formula & symmetry & functional & remark & result \\
\hline
CsTlGeCl$_{5}$Br & Imm2, #44 & rev-vdW-DF2 & - & shear modulus (Hill average) 8.60 GPa; Young's modulus (Hill average) 21.96 GPa; Poisson's ratio (Hill average) 0.277; longitudinal speed of sound in a polycrystal 2.557 km/s; transverse speed of sound in a polycrystal 1.420 km/s \\
BaAl$_{2}$Te$_{4}$ & Cccm, #66 & PET-OMAD-S (machine-learned potential) & - & shear modulus (Hill average) 14.12 GPa; Young's modulus (Hill average) 34.88 GPa; Poisson's ratio (Hill average) 0.235; longitudinal speed of sound in a polycrystal 2.898 km/s; transverse speed of sound in a polycrystal 1.705 km/s; elastic Debye temperature 173.2 K \\
LaMo2Si2C & P4/mmm & PET-OMAD-S (machine-learned potential) & - & shear modulus (Hill average) 90.12 GPa; Young's modulus (Hill average) 227.6 GPa; elastic constant C11 350.0 GPa; elastic constant C12 80.88 GPa; elastic constant C13 85.44 GPa; elastic constant C33 249.5 GPa \\
MgIn$_{2}$Ru$_{3}$Ir$_{3}$Sn$_{3}$ & Imm2, #44 & SevenNet-l3i5 (machine-learned potential) & - & shear modulus (Hill average) 15.84 GPa; Young's modulus (Hill average) 45.91 GPa; highest zone-centre vibration of the computed cell 224.5 cm⁻¹; energy of mixing from MgRuIrSn and InRuIrSn in the F-43m structure -6.787 meV/atom; Poisson's ratio (Hill average) 0.449; longitudinal speed of sound in a polycrystal 3.733 km/s \\
Cu2SiO3 & Cmc21 & PET-OMAD-S (machine-learned potential) & doubtful & shear modulus (Hill average) 25.36 GPa; Young's modulus (Hill average) 66.30 GPa; Poisson's ratio (Hill average) 0.307; longitudinal speed of sound in a polycrystal 4.580 km/s; transverse speed of sound in a polycrystal 2.416 km/s; elastic Debye temperature 342.5 K \\
HfZr3O & Pm-3m & PET-OMAD-S (machine-learned potential) & - & shear modulus (Hill average) 47.64 GPa; Young's modulus (Hill average) 126.8 GPa; elastic constant C11 168.1 GPa; elastic constant C12 102.7 GPa; elastic constant C44 61.29 GPa; Poisson's ratio (Hill average) 0.330 \\
ScInN$_{2}$ & Pmmn, #59 & PET-OMAD-S (machine-learned potential) & - & shear modulus (Hill average) 106.1 GPa; Young's modulus (Hill average) 265.4 GPa; Poisson's ratio (Hill average) 0.250; longitudinal speed of sound in a polycrystal 6.959 km/s; transverse speed of sound in a polycrystal 4.017 km/s; elastic Debye temperature 582.4 K \\
Zr3Cu2AuGa3Sn3 & P-1 & MACE-MPA-0 (machine-learned potential) & - & shear modulus (Hill average) 43.35 GPa; Young's modulus (Hill average) 114.2 GPa; highest zone-centre vibration of the computed cell 205.3 cm⁻¹; energy of mixing from ZrAuGaSn and ZrCuGaSn in the Pmmm structure 7.346 meV/atom; Poisson's ratio (Hill average) 0.317; longitudinal speed of sound in a polycrystal 4.328 km/s \\
ZrSi$_{4}$C$_{2}$Ge$_{3}$ & Imm2, #44 & MACE-MPA-0 (machine-learned potential) & - & shear modulus (Hill average) 21.71 GPa; Young's modulus (Hill average) 59.76 GPa; Poisson's ratio (Hill average) 0.376; longitudinal speed of sound in a polycrystal 5.011 km/s; transverse speed of sound in a polycrystal 2.233 km/s; elastic Debye temperature 291.8 K \\
Ca$_{2}$ZnO$_{3}$ & Cc, #9 & PBEsol & - & shear modulus (Hill average) 18.07 GPa; Young's modulus (Hill average) 50.98 GPa; Poisson's ratio (Hill average) 0.410; longitudinal speed of sound in a polycrystal 5.793 km/s; transverse speed of sound in a polycrystal 2.260 km/s \\
Li$_{2}$LaAlO$_{4}$ & I-42m, #121 & PBEsol & - & shear modulus (Hill average) 54.62 GPa; Young's modulus (Hill average) 142.5 GPa; elastic constant C11 244.3 GPa; elastic constant C12 79.55 GPa; elastic constant C13 84.54 GPa \\
BaTaNO$_{2}$ & P4mm, #99 & SevenNet-l3i5 (machine-learned potential) & - & shear modulus (Hill average) 79.80 GPa; Young's modulus (Hill average) 197.3 GPa; elastic constant C11 312.2 GPa; elastic constant C12 106.7 GPa; elastic constant C13 85.57 GPa; elastic constant C33 109.7 GPa \\
InGaAl4P2Sb4 & Cm & PET-OMat-S (machine-learned potential) & - & shear modulus (Hill average) 30.66 GPa; Young's modulus (Hill average) 77.35 GPa; highest zone-centre vibration of the computed cell 412.0 cm⁻¹; energy of mixing from GaAl2PSb2 and InAl2PSb2 in the Imm2 structure 0.933 meV/atom; Poisson's ratio (Hill average) 0.261; Vickers hardness (empirical estimate) 4.630 GPa \\
LiMg$_{2}$AlSe$_{4}$ & I-4, #82 & PBEsol & - & shear modulus (Hill average) 16.28 GPa; Young's modulus (Hill average) 43.47 GPa; elastic constant C11 57.35 GPa; elastic constant C12 38.56 GPa; elastic constant C13 36.77 GPa \\
W4C2SiGe & P-6m2 & PET-OMat-S (machine-learned potential) & - & shear modulus (Hill average) 75.99 GPa; Young's modulus (Hill average) 205.4 GPa; elastic constant C11 304.0 GPa; elastic constant C12 148.3 GPa; elastic constant C13 220.9 GPa; elastic constant C33 332.7 GPa \\
silver selenide & Cmcm, #63 & PBEsol & - & shear modulus (Hill average) 9.66 GPa; Young's modulus (Hill average) 26.08 GPa; Poisson's ratio (Hill average) 0.350; longitudinal speed of sound in a polycrystal 2.359 km/s; transverse speed of sound in a polycrystal 1.132 km/s \\
Sn$_{2}$GeS$_{3}$Se$_{3}$ & P3m1, #156 & PET-OMat-S+D3(BJ) (machine-learned potential) & - & shear modulus (Hill average) 18.28 GPa; Young's modulus (Hill average) 47.20 GPa; elastic constant C11 112.3 GPa; elastic constant C12 43.82 GPa; elastic constant C13 18.10 GPa; elastic constant C33 31.39 GPa \\
Mg$_{3}$Cd$_{5}$S$_{5}$Te$_{3}$ & P3m1, #156 & PBEsol & - & shear modulus (Hill average) 14.19 GPa; Young's modulus (Hill average) 38.82 GPa; elastic constant C11 69.98 GPa; elastic constant C12 40.47 GPa; elastic constant C13 36.51 GPa; elastic constant C33 74.29 GPa \\
Ba2CaS3 & P-3m1 & r2SCAN & - & shear modulus (Hill average) 28.75 GPa; Young's modulus (Hill average) 72.10 GPa; elastic constant C11 81.75 GPa; elastic constant C12 28.27 GPa; elastic constant C13 34.27 GPa \\
Cs$_{2}$InScS$_{4}$ & P-3m1, #164 & PBEsol & - & shear modulus (Hill average) 26.20 GPa; Young's modulus (Hill average) 66.70 GPa; elastic constant C11 81.50 GPa; elastic constant C12 32.76 GPa; elastic constant C13 28.28 GPa \\
SrCaAu$_{2}$P$_{2}$ & P-3m1, #164 & PBEsol & - & shear modulus (Hill average) 42.66 GPa; Young's modulus (Hill average) 107.8 GPa; elastic constant C11 179.7 GPa; elastic constant C12 74.68 GPa; elastic constant C13 33.94 GPa; elastic constant C33 92.45 GPa \\
LaLu$_{3}$S$_{4}$TeSe & P1, #1 & PET-OMAD-S (machine-learned potential) & - & shear modulus (Hill average) 18.45 GPa; Young's modulus (Hill average) 48.20 GPa; highest zone-centre vibration of the computed cell 307.2 cm⁻¹; energy of mixing from Lu4S4TeSe and La4S4TeSe in the C2/m structure 6.387 meV/atom; Poisson's ratio (Hill average) 0.307; longitudinal speed of sound in a polycrystal 3.350 km/s \\
Ag$_{2}$Al$_{2}$SeS$_{3}$ & C2, #5 & PET-OMAD-S (machine-learned potential) & - & shear modulus (Hill average) 17.87 GPa; Young's modulus (Hill average) 49.23 GPa; highest zone-centre vibration of the computed cell 427.7 cm⁻¹; energy of mixing from AgAlSe2 and AgAlS2 in the I-42d structure 2.591 meV/atom; Poisson's ratio (Hill average) 0.378; longitudinal speed of sound in a polycrystal 4.596 km/s \\
Ta$_{2}$TiMo$_{9}$ & Immm, #71 & EAM (force field) & - & shear modulus (Hill average) 106.2 GPa; Young's modulus (Hill average) 277.4 GPa; highest zone-centre vibration of the computed cell 283.7 cm⁻¹; energy of mixing from TaMo3 and TiMo3 in the Fm-3m structure -7.868 meV/atom; Poisson's ratio (Hill average) 0.307; longitudinal speed of sound in a polycrystal 5.892 km/s \\